rSCAN predicts that Sn3SiO8 (Cmmm) (Pmmm order with 50% unlike pairs) (remark: doubtful: it includes the strain energy of another functional's geometry) has an energy relative to the ordered Immm structure of -14.18 meV per atom.
MACE-MPA-0 (machine-learned potential) gives Sn₃GeO₈ (Pmm2, orthorhombic) an energy relative to the ordered Immm structure of 6.038 meV per atom.
SevenNet-0 (machine-learned potential) gives TiV3O8 (Cmmm) an energy relative to the ordered Immm structure of -0.957 meV per atom.
LDA gives YSc₂N₃ (C2/c, monoclinic) (remark: doubtful: it includes the strain energy of another functional's geometry) an energy relative to the ordered Immm structure of -0.171 meV per atom.
PET-MAD-S 1.6 (machine-learned potential) predicts that ZrTa₂C₃ (C2/m, monoclinic) (C2/m ordering) has an energy relative to the ordered Immm structure of -5.172 meV per atom.
LDA predicts that Y₂InN₃ (C2/m, monoclinic) (remark: doubtful: it includes the strain energy of another functional's geometry) has an energy relative to the ordered Immm structure of -2.705 meV per atom.
rev-vdW-DF2+U gives Hf₃TiO₈ (Pmmm, orthorhombic) (remark: doubtful: it includes the strain energy of another functional's geometry) an energy relative to the ordered Immm structure of 5.737 meV per atom.
HSE06 gives Cd₂HgF₆ (C2/c, monoclinic) (remark: doubtful: it includes the strain energy of another functional's geometry) an energy relative to the ordered Immm structure of -0.056 meV per atom.
vdW-DF-cx gives Co₂NiSi₆ (C2/c, monoclinic) (remark: doubtful: it includes the strain energy of another functional's geometry) an energy relative to the ordered Immm structure of -0.178 meV per atom.
HSE06 predicts that SnGeSi₂O₈ (Pmmm, orthorhombic) (remark: doubtful: it includes the strain energy of another functional's geometry) has an energy relative to the ordered Immm structure of 16.57 meV per atom.
HSE06+D3(BJ) gives Ge₃SiO₈ (Pmm2, orthorhombic) (remark: doubtful: it includes the strain energy of another functional's geometry) an energy relative to the ordered Immm structure of 4.190 meV per atom.
GGA-PBE predicts that Na3F2Cl (Immm) (Imm2 order) (remark: doubtful: it includes the strain energy of another functional's geometry) has an energy relative to the ordered Immm structure of -0.008 meV per atom.